Simulation summary

HSE06 hybrid DFT gives a Si vacancy near the interface of a HfO2/SiO2 stack on Si(110) (4.4 Å into the Si from interface 4, the lower (110) face of Si against SiO2, at a site bonded to 4 Si) (remark: one site in one model; a nearby site is lower; a lower state of another sort isn't counted; a broken-symmetry spin state; this method missed its lab check) a vertical level above valence band of Si (charge 0 to -1) of 0.96 eV, a relaxation energy after the vertical transition (charge 0 to -1) of 0.26 eV, a vertical level above valence band of Si (charge -1 to 0) of 0.44 eV, a relaxation energy after the vertical transition (charge -1 to 0) of 0.27 eV and a mass-weighted displacement ΔQ between the charge states (0/-1) of 2.6 amu^½ Å. HSE06 hybrid DFT gives vacant N site near the junction of Si4O5N2 with the (001) surface of Si (1.7 Å deep in the a-Si4O5N2 layer measured from interface 1, bonded to 3 Si) (remark: one site in one model; the carrier is trapped on other atoms nearby; its rebonding leaves an atom further out short of a bond; not converged with the cell's size; this method missed its lab check; includes rebonding) a vertical level above valence band of Si (charge 0 to -1) of 1.27 eV, a relaxation energy after the vertical transition (charge 0 to -1) of 0.42 eV and a mass-weighted displacement ΔQ between the charge states (0/-1) of 17.6 amu^½ Å.